PET-OMat-S (machine-learned potential) run on CdHg3S3Te (Pmn2_1) finished: Hill-averaged shear modulus GH = 14.65 GPa, modulus of elasticity (Hill average) = 39.62 GPa, Γ-point frequency of the computational cell's topmost phonon branch = 255.2 cm-1, energy of mixing ΔE_mix (reference states: Hg4S3Te and Cd4S3Te, both in space group Pmn21) = 2.517 meV per atom, Poisson's ratio νH in the Hill approximation = 0.352, longitudinal wave speed cL in a polycrystal = 3.095 km s⁻¹
r²SCAN run on MgTlSb (P4/nmm) (remark: doubtful) finished: unit-cell edge length c = 7.552 Å
r²SCAN run on Li2TlGaTe4 (I-4), +2% uniaxial strain along [001] (remark: without LO-TO splitting) finished: ω_max(Γ) = 330 cm-1
GGA-PBEsol run on Hf2Ti4CN5 (P3m1) finished: average DOS within approximately ±0.4 eV of the Fermi level = 0.350 states/eV per atom, Hill-averaged shear modulus GH = 191.5 GPa, modulus of elasticity (Hill average) = 468.3 GPa, C11 = 526.1 GPa, C12 = 140.3 GPa, C13 = 175.9 GPa